Computed values

## Zr$_{3}$TiSe$_{8}$ (#65)
HSE06 results
cell volume per atom: 25.5 Å³ per atom